| compound | space group | case | functional | remark | result |
|---|---|---|---|---|---|
| rhombohedral YOF | R-3m | N on F's site | DD-RSH-CAM | a further charge may be stable | lowest stable charge -2 e |
| In vacancy with 2 added H atoms near the amorphous HfO$_2$/amorphous In$_3$GaZn$_2$O$_8$ interface | - | depth in a-In$_3$GaZn$_2$O$_8$ = 3.2 Å, relative to interface 1 | DFT-HSE06 | one site in one model; the glass itself may hold the carrier; the passivant doesn't stay bonded at the defect; includes a wider rearrangement of the stack; this method missed its lab check | transition level above valence band of amorphous In3GaZn2O8 (+2/+1) 0.39 eV |